hcp Au (P63/mmc), neutral B interstitial, 36-atom cell, from the pure elements by GGA-PBE (remark: doubtful) → formation energy E_f 1.4 eV
SrTiGeO5 (P21/c), neutral O vacancy (site 3 of 5), 32-atom cell, from the pure elements by MACE-MPA-0 (machine-learned potential) → formation energy E_f 3.8 eV
germanium(IV) selenide, neutral selenium-on-germanium antisite (Se_Ge) in a sheet, 36-atom cell, Ge-rich by GGA-PBE → formation energy E_f 0.9 eV
IrPdGe (P4/nmm, no. 129), neutral iridium monovacancy (V_Ir), 24-atom cell, from the pure elements by LAK (remark: doubtful: it includes the strain energy of another functional's geometry) → formation energy E_f 0.4 eV
GeSiN₂O (P2₁, no. 4), neutral oxygen monovacancy (V_O), 30-atom cell, from the pure elements by LDA (remark: doubtful: it includes the strain energy of another functional's geometry) → formation energy E_f 4.7 eV
WSiC₂ (P3m1, no. 156), neutral lithium in an interstitial position (Liᵢ), 32-atom cell, from the pure elements by vdW-DF-cx (remark: doubtful: it includes the strain energy of another functional's geometry) → formation energy E_f 1.1 eV
GaAl₅N₆ (P3m1, no. 156), neutral nitrogen monovacancy (V_N) (site 1 of 6), 48-atom cell, from the pure elements by rSCAN (remark: doubtful: it includes the strain energy of another functional's geometry) → formation energy E_f 6.4 eV
aluminium trichloride, neutral chlorine monovacancy (V_Cl) in a sheet, 32-atom cell, Al-rich by GGA-PBEsol → formation energy E_f 1.8 eV
hexagonal Ni₃Sn, neutral tin monovacancy (V_Sn), 24-atom cell, Ni-rich by GGA-PBE → formation energy E_f 2.4 eV
Si3Ge5 (P-42m), neutral Si vacancy (site 1 of 2), under -1% of biaxial strain in the (001) plane, 32-atom cell, Si-rich by MACE-MPA-0 (machine-learned potential) → formation energy E_f 1.9 eV
α-CsHF2 (I4/mcm), neutral H vacancy, 32-atom cell, from the pure elements by GGA-PBE → formation energy E_f 3.6 eV
ordered Ge₀.₅Si₀.₅O₂ (P2₁, no. 4), neutral silicon-on-germanium antisite (Si_Ge), 24-atom cell, from the pure elements by MACE-MPA-0 (machine-learned potential) → formation energy E_f -3.5 eV
CoPd (R-3m), neutral Pd vacancy, 32-atom cell, Co-rich by MACE-MPA-0 (machine-learned potential) → formation energy E_f 1.8 eV
Nb₃W₂C₂N₃ (P3m1, no. 156), neutral carbon monovacancy (V_C) (site 1 of 2), 40-atom cell, from the pure elements by vdW-DF (remark: doubtful: it includes the strain energy of another functional's geometry) → formation energy E_f 3.1 eV
yttrium hexaboride (Pm3̄m, no. 221), neutral boron interstitial (Bᵢ), 28-atom cell, Y-rich by LDA (remark: doubtful) → formation energy E_f 4.0 eV
YSc3AlInAs6 (Pmm2), neutral As vacancy (site 5 of 6), 24-atom cell, from the pure elements by GGA-PBEsol → formation energy E_f 2.3 eV